Computed values

According to PBE, HfScB2 [Pmc21] (on the lattice of HfTiB2) has a DOS within ~0.2 eV of E_F of 0.640 states/eV per atom. At the PBE+D3(BJ) level, P [Cmce] shows a DOS within ~0.2 eV of E_F of 0.043 states/eV per atom. At the PBEsol level, Au5HCl4 [I4/mmm] (remark: doubtful: it includes the strain energy of another functional's geometry) shows a ΔE_f of 0.00 eV/atom. According to PBE, SnGe2SiO8 [Cmm2] (+2% isotropic strain within the (001) plane) has an electron effective mass of 0.23 m_e. At the PBE+D3(BJ) level, the zinc sulfide ZnS [P6_422] shows a calculated band gap of 1.56 eV. Experiment gives ZnS (phase not stated) a band gap of 3.7 eV (bulk). According to PBEsol, S2MoO9 [Cmmm] has a density of 3.709 g cm⁻³, a mean NN distance of 1.680 Å, an a of 6.443 Å, a b lattice parameter of 11.78 Å, a cell length c of 3.587 Å and a S-site bond length averaged over the 6 nearest neighbours of 1.697 Å. At the HSE06@PBE level, Ge3Si3N8 [P-6] (+0.8% isotropic strain within the (0001) plane) shows a calculated band gap of 4.58 eV. According to PBEsol, Bi2ScAlO6 [P4/mmm] has a cell volume per atom of 11.8 Å³ per atom. At the PBEsol level, SiGe [P3m1] shows a cell volume per atom of 21.5 Å³ per atom. According to PBEsol, the barium manganese iron oxide Ba2MnFeO6 [P4/mmm] has a total magnetic moment per atom of 0.68 μB per atom. According to PBEsol, intermetallic YFe3GaBi [P-6m2] (-1.5% [1-100] uniaxial strain) has a DOS within ~0.4 eV of E_F of 0.655 states/eV per atom, a largest on-site spin moment of 2.061 μB, a strain energy of 2.034 meV/atom and a uniaxial normal stress (compression negative) of -2.438 GPa. At the rev-vdW-DF2 level, TaSi4C5 [P3m1] (+1.5% biaxial strain parallel to (0001), zero out-of-plane strain) shows a DOS within ~0.2 eV of E_F of 0.259 states/eV per atom.